DFT results

* HfPtS2Se2 (Pm), -3% uniaxial strain along [010]: HSE06@PBE calculated direct gap Eg,dir 1.069 eV
* Y2Ni2BiSb (R3m), -3% biaxial strain in the (0001) plane: PBEsol (remark: doubtful: the gap is so narrow that the bands may be crossed or inverted) calculated direct gap Eg,dir 0.999 eV
* Li6MgO4 (P63mc): MACE-MPA-0 (machine-learned potential) Voigt–Reuss–Hill shear modulus 30.84 GPa, Young's modulus (Voigt–Reuss–Hill average) 82.07 GPa, C11 117.3 GPa, C12 81.99 GPa, C13 38.80 GPa, C33 172.7 GPa
* Sc2O3 (P-3m1): HSE06 calculated direct gap Eg,dir 5.706 eV; vs experiment: Sc2O3 (bixbyite, Ia-3): band gap = 6.3 eV
* Co3Mn2S2 (R-3m): LDA total magnetic moment per atom 1.04 Bohr magnetons per atom
* cristobalite-type BAsO4 (I-4), -1.5% biaxial strain in the (001) plane: PBEsol strain along the (001) plane normal 1.275 %
* NaLaTi2O6 (P4/mmm): HSE06 calculated direct gap Eg,dir 3.616 eV
* AuGa3 (Pm-3n): r2SCAN formation energy 0.08 eV atom⁻¹